Within HISS+SOC, Cd3S2Te (Imm2) is found to have a calculated minimum direct band gap of 1.670 eV.
Within HSE03, Cs2ThI6 (Fm-3m) is found to have a calculated minimum direct band gap of 3.804 eV.
The (11-20) face of CdS (cadmium sulphide) (R3m, #160) (thickness t = 4.1 Å) was studied in DFT (LDA), where its calculated minimum direct band gap equals 2.213 eV. Measurements on bulk CdS (hexagonal, P63mc) find a band gap of 2.42 eV.
BrTeY (Pmmn, #59) was studied in HSE06+D3, where its calculated minimum direct band gap equals 2.189 eV.
The (100) face of Al<sub>2</sub>S<sub>3</sub> (aluminium sulfide) (C2/m, #12) (thickness t = 7.4 Å) was studied in HSE12, where its calculated minimum direct band gap equals 3.129 eV. Experiment gives bulk Al2S3 (P61) a band gap of 4.1 eV.
The (100) surface of MgHg2Te3 (Cmc21) (6.9 Å film) was studied in HISS, where its calculated minimum direct band gap equals 2.754 eV.
Within GLLB-SC, a sheet of AsSe2 (C2/m) (1 layer) is found to have a calculated minimum direct band gap of 2.297 eV.
a (100)-oriented NaORb surface (P4/nmm, #129) (thickness t = 4.0 Å) was studied in HLE17, where its calculated minimum direct band gap equals 1.319 eV.